First-principles data

Crystal; Space group; Theory; L* value; Colour parameter a*; CIE b*; CIELAB chroma
Dy₂Cu₁₂Ga₅; #166; r²SCAN; 81; 3; 7; 8
Mg₃AgSn₂; #123; r²SCAN; 92; 0.00; 2; 2
CaBe2Ge2-type SrPt₂As₂; -; r²SCAN; 74; 2; 12; 12
Pd₈Zn; #139; r²SCAN; 86; 0.00; 4; 4
Ni₅Zn₃; #65; r²SCAN; 83; -2; 9; 9
SrY(BO₃)₂; #148; r²SCAN; 20; 17; -6; 18
PdAg₄Au₅; #123; r²SCAN; 87; -2; 21; 21
Sr₂RhHfO₆; #225; r²SCAN; 45; -2; 0.00; 2
Cu₂Au₈Zn; #12; r²SCAN; 84; 3; 17; 17
Sc₄PtCu₂Al; #166; r²SCAN; 74; 1; 5; 5
Zr₂ZnIn₃; #65; r²SCAN; 76; -1; -1; 1
Y₂NiAl₇; #109; r²SCAN; 81; 1; 2; 2